Task: estimate the r2SCAN+rVV10 result for HgCd3Te4 (space group P-43m).
Answer: calculated density 6.28 g cm⁻³, energy above the lowest-energy combination of other phases 4 meV/atom and cohesive energy per atom 2.27 eV/atom

Task: estimate the r2SCAN result for GaAl4Sb5 (space group Imm2).
Answer: calculated density 4.45 g cm⁻³, energy above the lowest-energy combination of other phases 2 meV/atom and cohesive energy per atom 3.25 eV/atom

Task: estimate the r2SCAN result for tetragonal LaSc4Cu5 (space group #123).
Answer: calculated density 5.83 g cm⁻³, energy above the lowest-energy combination of other phases 23 meV/atom, cohesive energy per atom 4.18 eV/atom and density of states at the Fermi level 0.64 per eV per atom

Task: estimate the r2SCAN result for triclinic Fe13Pb2 (space group #2).
Answer: calculated density 9.41 g cm⁻³, energy above the lowest-energy combination of other phases 200 meV/atom, cohesive energy per atom 4.22 eV/atom and density of states at the Fermi level 0.59 per eV per atom

Task: estimate the r2SCAN+rVV10 result for Cd3ZnSe4 (space group P-43m).
Answer: calculated density 5.57 g cm⁻³, energy above the lowest-energy combination of other phases 9 meV/atom and cohesive energy per atom 2.80 eV/atom

Q: What does r2SCAN+U give for Ca2FePdO6 (space group P21/c)?
A: The calculated density is 5.03 g cm⁻³, the energy above the lowest-energy combination of other phases is 42 meV/atom and the density of states at the Fermi level is 0.52 per eV per atom.

Q: What does r2SCAN+U give for Li5NiMn2O8 (space group C2/m)?
A: The calculated density is 4.17 g cm⁻³ and the energy above the lowest-energy combination of other phases is 34 meV/atom.

Q: What does r2SCAN give for orthorhombic Mg2CdSe3 (space group #36)?
A: The calculated density is 4.06 g cm⁻³, the energy above the lowest-energy combination of other phases is 1 meV/atom and the cohesive energy per atom is 3.25 eV/atom.

Task: estimate the r2SCAN result for monoclinic PdSiS3 (space group #12).
Answer: calculated density 3.45 g cm⁻³, energy above the lowest-energy combination of other phases 11 meV/atom and cohesive energy per atom 4.16 eV/atom

Task: estimate the r2SCAN result for Mo6FeNi3N2 (space group P21).
Answer: calculated density 9.49 g cm⁻³, energy above the lowest-energy combination of other phases 20 meV/atom, cohesive energy per atom 5.40 eV/atom and density of states at the Fermi level 0.59 per eV per atom

Task: estimate the r2SCAN result for Sc2MgHf (space group Pmm2).
Answer: calculated density 5.19 g cm⁻³, energy above the lowest-energy combination of other phases 120 meV/atom, cohesive energy per atom 3.95 eV/atom and density of states at the Fermi level 1.26 per eV per atom

Task: estimate the r2SCAN result for Y2HfO5 (space group Pnma).
Answer: calculated density 7.75 g cm⁻³, energy above the lowest-energy combination of other phases 31 meV/atom and cohesive energy per atom 7.44 eV/atom

Q: What does r2SCAN give for orthorhombic Cd3MnTe4 (space group #25)?
A: The calculated density is 5.45 g cm⁻³, the energy above the lowest-energy combination of other phases is 7 meV/atom and the cohesive energy per atom is 2.51 eV/atom.

Task: estimate the r2SCAN+rVV10 result for Ca3CdO4 (space group Pmmn).
Answer: calculated density 3.87 g cm⁻³, energy above the lowest-energy combination of other phases 111 meV/atom and cohesive energy per atom 5.11 eV/atom

Q: What does r2SCAN+U give for orthorhombic NH4Cu(HSeO3)2Cl (space group #19)?
A: The calculated density is 3.13 g cm⁻³ and the energy above the lowest-energy combination of other phases is 45 meV/atom.

Q: What does rev-vdW-DF2 give for CF4 phase II?
A: The calculated density is 2.18 g cm⁻³ and the energy above the lowest-energy combination of other phases is -1079 meV/atom.